DFT results

CoTeBr (#59), 2D sheet, 2 layers
functional: r2SCAN+rVV10
work function Φ: 6.00 eV

CsNa₂H₂F (#71), (010) face, 9.2 Å film
functional: DFT-PBEsol
CBM depth below vacuum: 0.82 eV

TaTe₄I (#2), 2D sheet, 1 layer
functional: r2SCAN+D3(BJ)
ionisation energy: 5.32 eV

BaPd₂Ga (#59), (010) face, 13.9 Å film
functional: r2SCAN+SOC
surface energy σ: 1.01 J/m2

Rh₃Sn₄ (#12)
functional: SevenNet-l3i5 (machine-learned potential)
formation enthalpy: -0.49 eV/atom

ordered InP₀.₂As₀.₈ (#44), (100) face, 8.5 Å film
functional: r2SCAN+D3(BJ)
remark: doubtful: it includes the strain energy of another functional's geometry
surface energy σ: 0.71 J/m2

TiNb₂Si₂ (#127), (101) face, 9.2 Å film
functional: PET-MAD-S 1.6 (machine-learned potential)
surface energy σ: 2.77 J/m2

Sc₂GeN (#194)
functional: PET-OMat-S (machine-learned potential)
second-order elastic constant C44: 80.31 GPa
Poisson's ratio (Hill): 0.226
isotropic aggregate V_P: 6.739 km s⁻¹
transverse acoustic velocity v_T in polycrystalline form: 4.012 km s⁻¹
Debye temperature (elastic): 529.8 K

Hf₃Zr₃ZnBi₂ (#157), P_{Bi}, 1 in 12
functional: DFT-PBEsol
substitutional energy: -1.55 eV

Mg3ZnIn4As4Se4 (R3m)
functional: DFT-r2SCAN
harmonic average of the effective mass of holes over crystal directions: 0.175 m_e
ZnInAsSe–MgInAsSe mixing energy (R3m endmembers as reference): 2.322 meV/atom

ordered SnS₀.₅Se₁.₅ (#156)
functional: HSE06+D3(BJ)
calculated widest band gap in the vicinity of the Fermi level: 1.281 eV
calculated occupied-unoccupied gap: 1.281 eV

InSiTe₃ (#162), Mg_{In}, 16.7% Mg
functional: r2SCAN+D3(BJ)
lattice constant a: 7.044 angstrom
cell length c: 7.198 angstrom
doped-site bond distance d_avg, averaged over the 6 nearest neighbours: 2.985 angstrom
relative variation of the volume per atom: -1.115 %

In2S3 (R-3c), I substituting for S, 1 in 18
functional: DFT-r2SCAN
lattice constant a: 6.674 angstrom
cell length c: 18.19 angstrom
doped-site bond distance d_avg, averaged over the 4 nearest neighbours: 3.148 angstrom
relative variation of the volume per atom: 4.599 %

PtAl₂In₂Ga (#115)
functional: DFT-PBEsol
transverse acoustic velocity v_T in polycrystalline form: 1.789 km s⁻¹
Debye temperature (elastic): 220.2 K

CuAgCr₂Sn₂Se₈ (#44)
functional: DFT-PBEsol
net magnetization: 0.42 μB per atom

A15 V3Ir (Pm-3n), Sn substituting for Ir, 1 in 8
functional: HSE12s
DOS within ~0.4 eV of E_F: 0.547 states/eV per atom

SnGe₂ (#74)
functional: DFT-HSE06
DOS within ~0.2 eV of E_F: 0.019 states/eV per atom

WNi₂ (#71), neutral v_{Ni}, 27-atom cell
functional: DFT-r2SCAN
avg. 1NN radial relaxation around the defect (+ outward, − inward): -0.015 angstrom
greatest distance moved by any host atom: 0.091 angstrom

Fe₃AlInSi₃ (#2)
functional: DFT-r2SCAN
remark: doubtful: the gap is so narrow that the bands may be inverted
harmonic average of the effective mass of holes over crystal directions: 0.583 m_e

Hg₃SeTe₂ (#44), (010) face, 13.6 Å film
functional: DFT-PBEsol
ionisation energy: 4.88 eV

L12 YbTl₃
functional: HSEsol
DOS within ~0.2 eV of E_F: 0.446 states/eV per atom
mean Fermi velocity ⟨v_F⟩: 11.19 10⁵ m/s

ScRuNiZn (#216), (110) face, 4.3 Å film
functional: OFR2
remark: doubtful: it includes the strain energy of another functional's geometry
surface energy σ: 1.50 J/m2

HfPdCu (#107), (110) face, 11.9 Å film
functional: BEEF-vdW
work function Φ: 4.47 eV

FePt₂Ni₆ (#12), (001) face, 14.4 Å film
functional: r2SCAN+rVV10
DOS within ~0.2 eV of E_F: 0.895 states/eV per atom
spin polarization near the Fermi level: -68.37 %
largest local spin magnetic moment μ_spin: 3.201 μ_B